First-principles data

the gas-phase reaction Sc(OiPr)3 → Sc(OiPr)2 + OiPr by a collision-limit estimate on CCSD(T)//PBE0-D3(BJ) (remark: not checked against measurements) → log10 of an upper bound on the high-pressure rate constant in s⁻¹ at 200 °C -36.0, log10 of an upper bound on the high-pressure rate constant in s⁻¹ at 300 °C -26.4, log10 of an upper bound on the high-pressure rate constant in s⁻¹ at 400 °C -19.7
aqueous etch step in which F⁻ breaks the Si-O bond of Si(OH)F2-OH, 3 extra explicit H2O, [etchant] = 1 M, associative pathway by PBE0-D3(BJ)/SMD//B3LYP-D4 (remark: this method missed its lab check) → Gibbs free energy of the third intermediate (adduct) relative to the separated reactants at 25 °C 30.3 kJ mol⁻¹, G_rel of the 4th TS (Si–O bond-breaking step, 25 °C, separated reactants as reference) 33.2 kJ mol⁻¹
gas-phase ion-pair formation e⁻ + SiMe(OEt)3 → Si(OEt)3⁺ + CH3⁻ + e⁻ by r²SCAN-D4//ωB97X-D3(BJ) (remark: not checked against measurements) → thermochemical threshold Eth(0 K) 9.84 eV
InGaZnO4 quenched into the amorphous state at 3 K ps⁻¹, O vacancy (charge +1; the missing O was bonded to 2 In and 1 Zn; nearest metals Zn at 1.9 Å, In at 2.0 Å, In at 2.0 Å, Ga at 3.3 Å and Zn at 3.6 Å) by HSE06 (remark: not checked against measurements; a learned potential made the glass) → energy with respect to the mean of the two adjacent charge states (positive means this state is never stable) 0.78 eV
amorphous SiO2 with 4.1 OH per nm², reaction O-H* + HfCp(OMe)3 → O-Hf(OMe)3* + CpH (HfCp(OMe)3 = (cyclopentadienyl)trimethoxohafnium), 1.45 nm² cell by HSE06-D3(BJ)//r²SCAN+rVV10 (remark: not checked against measurements; one patch of a glass that a learned potential made; the reference surface relaxed to a lower form; the slab has a lower form) → reaction energy with the products still adsorbed, referenced to the separated reactants -1.67 eV, reaction energy including product desorption, relative to the separated reactants -0.85 eV, desorption energy E_des of the gas-phase product 0.82 eV
rhombohedral molybdenum(IV) sulfide, Ge replacing S, 3a site, CN = 3 (Mo), d_avg = 2.40 Å by HSE06 → highest stable charge state 0.00 e, lowest stable net charge -2 e
Ge-doped tetragonal ZrO2 (P42/nmc) with 6.25% of the cation sites substituted, coherent with the (111) plane of the polar phase at +2% biaxial strain, in its own most stable orientation, one SQS supercell (Zr30Ge2O64) by r²SCAN+rVV10 (remark: this method missed its lab check; the tetragonal cell is distorted, and is tetragonal only on average) → one third of the trace of the static dielectric tensor at fixed strain 36.1, clamped out-of-plane static dielectric constant, with the fourfold axis tilted about 55° from the normal 28.0, lowest principal static dielectric constant at constant strain 19.2, ε2^S (static, ε1^S ≤ ε2^S ≤ ε3^S, principal values) 34.0, largest principal static relative permittivity ε^S 55.0
clean Ir(111), surface Ir atom (bonded to H and 9 Ir; level with the adsorbate-free surface's top heavy atom; one of 3 alike) beside reacted B2H6 (split into B2H3 (on Ir) and 3 × H (on Ir)), adsorbed at a surface density of 0.98 × 10¹⁴ per cm² by PBEsol ΔSCF on r²SCAN+rVV10 geometries (remark: its lab check passed, but had no case like this; other products may be lower) → Ir 4f7/2 core-level binding energy (CLBE, Fermi-level reference, aligned to one measured peak) 60.33 eV, Ir 4f7/2 chemical shift referenced to the substrate's own Ir 4f7/2 line -0.48 eV
aqueous-phase [In(NH3)(H2O)5]3+, octahedral structure, 2S + 1 = 1 by B3LYP-D4/C-PCM with no outer waters → bond distance d(O–H) for the H with the most positive atomic charge 0.974 Å, zero-point energy 425.0 kJ mol⁻¹, coordination number of In 6
gaseous InH2(CF3) by PBE0-D3(BJ) → In-H bond length (central atom to ligand) 1.714 Å, In-C bond length (central atom to ligand) 2.229 Å, IAO atomic charge at the In center 0.68 e, Bader partial charge on the In centre 1.19 e
gaseous GeCl(OH)3, name: chlorotrihydroxygermane by ωB97M-V//ωB97X-D3(BJ) (remark: not checked against measurements) → VIE 11.93 eV, AIE 11.02 eV, adiabatic electron affinity 0.88 eV, negative-ion vertical detachment energy 3.24 eV
Si-Ge bond oxidation in an aqueous medium with HO2⁻ as the oxidant (SiGe represented by a SiHF2-GeH3 cluster), 3 more waters included explicitly, 1 mol dm⁻³ etchant, oxidation proceeds stepwise by r²SCAN-D4/SMD//B3LYP-D4 (remark: this method missed its lab check) → Gibbs energy change ΔG for forming the prereaction complex from the separated reactants at 25 °C 22.7 kJ mol⁻¹, free energy ΔG of the reaction intermediate referenced to infinitely separated reactants (adduct, 25 °C) -54.3 kJ mol⁻¹, G(TS2) − G(separated reactants) at 25 °C (TS2: Ge–O formation, Si–Ge and O–O cleavage, H transfer) -52.9 kJ mol⁻¹, Gibbs energy ΔG of the post-reactive complex relative to the reactants at infinite separation (25 °C) -508.8 kJ mol⁻¹
amorphous Ga-Zn-O with Ga:Zn = 1:2, O atom (neighbours Ga at 1.87 Å (which has 4 O), Zn at 1.98 Å (4 O), Zn at 2.03 Å (4 O), Zn at 2.15 Å (4 O); 2.49 Å from the defect) at interstitial H (charge 0; as H on metal; nearest metals Zn at 1.7 Å, Zn at 1.9 Å, Zn at 2.9 Å, Zn at 3.0 Å and Ga at 3.1 Å) by LAK on r²SCAN geometries (remark: a learned potential made the glass; this form is never the stable one in HSE06) → isotropic ¹⁷O hyperfine constant a_iso -42.4 MHz, principal value of A(¹⁷O) with the smallest magnitude -24.9 MHz, principal ¹⁷O hyperfine coupling constant of intermediate magnitude -25.5 MHz, ¹⁷O hyperfine coupling Azz (largest-magnitude principal value) -76.9 MHz
*Ti(CH3)Cl3 → *Ti(CH2)Cl3 + *H on the N/Ti-terminated TiN(100) facet by RPBE//rev-vdW-DF2 (remark: this method puts whole depositions too far uphill) → reaction energy with each species adsorbed separately 0.99 eV
bare W(110), reaction MoCl5 → MoCl4* + Cl* at a full inhibitor layer of acetic acid (bound by AcOH → C2H3O2* + ½ H2; 7.4 per nm²), less one molecule per cell,, 1.48 nm² cell by r²SCAN+rVV10 (remark: not checked against measurements; a product has no bond to the surface, and might desorb; the inhibitors move aside, over an unknown barrier) → reaction energy with the products still adsorbed, referenced to the separated reactants -1.89 eV
OH-terminated a-WO3 (4.1 OH/nm²) as a model for tungsten native oxide, reaction O-H* + Hf(MeCp)2Me(OMe) → O-Hf(MeCp)2(OMe)* + CH4 (Hf(MeCp)2Me(OMe) = methoxo(methyl)bis(methylcyclopentadienyl)hafnium), 1.46 nm² periodic slab model by rev-vdW-DF2//r²SCAN+rVV10 (remark: r2SCAN+rVV10 missed its lab check on barriers; an approximate top, which may be no true saddle; one patch of a glass that a learned potential made) → activation barrier from the adsorbed state 0.49 eV, saddle-point energy relative to the isolated reactants -0.68 eV
tetragonal Mo2N (dimolybdenum nitride) in #141, freestanding 0.46-nm-diameter nanowire oriented along the [100] direction, 6 atoms per unit cell, composition Mo4N2, T = 300 K, transport along the wire axis by PBEsol + non-self-consistent spin-orbit coupling on rescaled r²SCAN geometries (remark: not checked against measurements; run without spin, though it may be magnetic) → ballistic Landauer conductance at μ − EF = -0.2 eV 2.93 G₀, ballistic Landauer conductance at μ − EF = -0.1 eV 2.77 G₀, ballistic Landauer conductance at μ − EF = +0.1 eV 2.02 G₀, ballistic Landauer conductance at μ − EF = +0.2 eV 2.00 G₀
gaseous TiOF, name: fluorooxotitanium by ωB97M-V//ωB97X-D3(BJ) (remark: not checked against measurements) → AIE 7.96 eV, vertical electron affinity 1.21 eV
unsupported (110) nanosheet comprising 7 cationic layers of orthorhombic Pca21-HfO2, bulk P ∥ c, clean slab by LDA on r²SCAN+rVV10 geometries (remark: not checked against measurements) → specific surface energy (mean of both faces) 2.00 J m⁻², energy difference E − Em (m: bulk monoclinic P21/c phase) 699.3 meV per cation, parent bulk phase energy with the monoclinic (P21/c) bulk set to zero 48.6 meV per cation, absolute value of the vacuum-level discontinuity across the film 0.12 eV
gaseous InH(NH2)2, name: diamidohydridoindium by ωB97M-V without VV10//ωB97X-D3(BJ) (remark: not checked against measurements) → mean static electronic polarisability 8.39 Å³
solid Sc(hfac)3, molecular crystal, P-3 symmetry, primitive-cell Z = 6, hypothetical structure with the Mo analogue as template by r²SCAN-D4//rev-vdW-DF2 (remark: the same calculation in rev-vdW-DF2 missed its lab check on differences between like compounds; melting and decomposition are ignored; this method overstates metal-organics' vapor pressures, on average over tenfold; a very soft mode may overstate the entropy and pressure) → common logarithm of the equilibrium vapor pressure in Pa at 0 °C -1.4, common logarithm of the equilibrium vapor pressure in Pa at 25 °C 0.6, common logarithm of the equilibrium vapor pressure in Pa at 50 °C 2.3, common logarithm of the equilibrium vapor pressure in Pa at 100 °C 5.0, sublimation temperature T_sub at a vapour pressure of 1 mmHg 320 K
hexagonal lanthanum(III) oxide in #164, vacant O site complexed with Si replacing La, lowest-energy configuration for each charge state by HSE06 (remark: its two charges lie on unlike sites or axes; not checked against measurements) → trap level Et − Ev (2+/1+) 4.03 eV, pressure coefficient of the (+2/+1) charge transition level with respect to the valence band edge -2 meV/GPa, pressure coefficient of the depth of the (+2/+1) charge transition level below the conduction band edge 8 meV/GPa
unimolecular gas-phase decomposition of Ge(NH2)4 to Ge(NH2)3 + NH2 by PBE0-D3(BJ)//ωB97X-D3(BJ) (remark: not checked against measurements) → BDE at 0 K 3.61 eV
the reaction SiF* + H* → HF* + Si* on Si-terminated tetragonal MoSi2(112) by optB88-vdW//rev-vdW-DF2 (remark: not checked against measurements; the surface itself rearranges) → reaction energy with each species adsorbed separately 1.41 eV
SiF3CH3* fragmentation step giving CH3* + SiF3* on a NiSi(111) slab with an Ni/Si mixed termination by harmonic transition-state theory on r²SCAN+rVV10//rev-vdW-DF2 (remark: the same calculation in rev-vdW-DF2 missed its lab check on barriers) → 200 °C forward rate constant, log10(k/s⁻¹) -4.3, 300 °C forward rate constant, log10(k/s⁻¹) -1.5, 400 °C forward rate constant, log10(k/s⁻¹) 0.4, lg(k_rev/s⁻¹) at 300 °C, site-normalised, unit coverages -11.0, log10 γ at 300 °C, γ = reaction probability per gas-surface collision -14.2
HfO2/SiO2 on Si(001) (model 2), O atom (bonded to 1 Si at 1.60 Å and 1 Hf at 1.97 Å with an angle of 146°; 0.8 Å into the amorphous SiO2 from the SiO2/HfO2 interface nearest the channel's lower face) in a stack by PBEsol ΔSCF on HSE06 geometries (remark: atoms' shifts narrowly missed their lab check; one small model of the interface) → O 1s CLS (ref. mean BE inside a-SiO2 on the upper channel surface) -1.59 eV, initial-state contribution to the O 1s core-level shift relative to the mean line position inside the amorphous SiO2 on the upper face of the channel -1.15 eV, O 1s final-state shift vs. the mean peak position inside the a-SiO2 on the channel's top face -0.44 eV
gaseous B(CH2SiMe3)Cl2, name: dichloro(trimethylsilylmethyl)borane by ωB97M-V//ωB97X-D3(BJ) → C 2p character of the orbital vacated on vertical ionization 59 %, Cl 3p character of the orbital vacated on vertical ionization 18 %, Si 3p character of the orbital vacated on vertical ionization 12 %, H 1s character of the orbital vacated on vertical ionization 5 %, root-mean-square orbital radius r_rms of the electron removed by vertical ionization 2.2 Å
CCCHCHCHCHCHCO adsorbed on Cu(111) by optB88-vdW//rev-vdW-DF2 (remark: the same calculation in rev-vdW-DF2 missed its lab check) → formation energy relative to CH4(g), H2O(g) and H2(g) 11.78 eV
single Re atom on freestanding graphene with a H-terminated four-atom hole (one C and its three neighbours), one H on each of 6 rim atoms by HSE06+rVV10 on r²SCAN+rVV10 geometries (remark: not checked against measurements; a trap on the path costs more to leave; assumes that the spin changes freely; leaving the opening costs more) → barrier to cross the sheet from its landing position 0.73 eV
oxygen interstitial near the heterointerface of an amorphous HfO2 film on amorphous SiO2, 2.2 Å into the amorphous SiO2 from interface 2, bonded to 1 O + 1 Si at charge 0, bonded to 1 Hf + 1 Si at charge -2 by HSE06 (remark: one site in one model) → spin-only total magnetic moment of the supercell, charge state 0 0.00 μ_B, nearest-neighbor distance of the O atom, to O, charge state 0 1.451 Å, intrinsic atomic orbital charge, O atom, q = 0 -0.46 e
Si3N4/Si(001), N atom (bonded to 2 Si at 1.63 to 1.65 Å with an angle of 127°; 0.0 Å from the defect's centre; 0.3 Å into the amorphous Si3N4 from the interface) at an N dangling bond (backed by two Si) (charge -1; 0.3 Å into the amorphous Si3N4 from the interface) in a stack by r²SCAN ΔSCF on HSE06 geometries (remark: atoms' shifts narrowly missed their lab check; one small model of the interface) → N 1s BE shift (reference: mean peak position inside the amorphous Si3N4, defect absent) -2.57 eV
aqueous conversion of [Fe(C4H5NO4)(H2O)3]⁺ (octahedral, sextet, ligand bound by 1 amine N and 2 carboxyl O) to [Fe(C4H6NO4)(OH)(H2O)4]⁺ (octahedral, sextet, ligand bound by 1 carboxyl O, protonated at amine N), balanced by liquid water; ligand, in any protonation state: L-aspartate by ωB97M-V/SMD//B3LYP-D4 with no outer waters (remark: not checked against measurements) → standard free energy change ΔG° at 25 °C 15.5 kJ mol⁻¹